Y3CoInS7 (P63)
functional: HLE16
maximum atom-resolved spin moment: 2.231 Bohr magnetons

RuF2I2 (Cmmm)
functional: PBE0
remark: doubtful: the result may have an error that comes from the set-up or the analysis
maximum atom-resolved spin moment: 1.336 Bohr magnetons

Ba3Fe2SnO9 (P-3m1)
functional: PBEsol+SOC
maximum atom-resolved spin moment: 3.159 Bohr magnetons
largest absolute orbital contribution to an atom's magnetic moment: 0.016 Bohr magnetons

Rb2CoF6 (No. 225), -3.6% uniaxial strain along [001]
functional: r²SCAN
maximum atom-resolved spin moment: 3.464 Bohr magnetons
energy difference ΔE with respect to the unstrained lattice: 1.427 meV per atom
uniaxial tensile stress (negative in compression): -0.734 GPa

UO2Br (No. 63), +0.8% uniaxial strain along [100]
functional: LDA+U+SOC
maximum atom-resolved spin moment: 0.221 Bohr magnetons
largest absolute orbital contribution to an atom's magnetic moment: 0.507 Bohr magnetons

antifluorite potassium hexachlororhenate(IV)
functional: LDA
remark: not the ground state
maximum atom-resolved spin moment: 2.083 Bohr magnetons
experiment: ordered moment 2.6 μB (for Re, 4.2 K)

SrRuTeO6 (No. 149), -2.25% biaxial strain in the (0001) plane
functional: LDA
maximum atom-resolved spin moment: 1.396 Bohr magnetons

IrTl2PO8 (No. 65)
functional: HSE
remark: doubtful: the run may have ended in a false, metastable or unconverged electronic or spin state
maximum atom-resolved spin moment: 1.131 Bohr magnetons

CdMoF6 (No. 148), -1.6% biaxial strain in the (0001) plane
functional: HSE
remark: doubtful: it relaxed to a cell whose proportions differ from the given one's by over 8%
maximum atom-resolved spin moment: 1.288 Bohr magnetons
energy difference ΔE with respect to the unstrained lattice: 0.367 meV per atom
average in-plane stress (tensile positive): -0.207 GPa

KNaPuCl6 (No. 8), +2% biaxial strain in the (001) plane
functional: GGA-PBEsol
maximum atom-resolved spin moment: 4.280 Bohr magnetons
energy difference ΔE with respect to the unstrained lattice: 0.317 meV per atom
average in-plane stress (tensile positive): 0.188 GPa

SrNi2O6 (P-31m)
functional: rSCAN
maximum atom-resolved spin moment: 0.235 Bohr magnetons

Li2MnSiSe4 (No. 82)
functional: mBEEF
maximum atom-resolved spin moment: 4.425 Bohr magnetons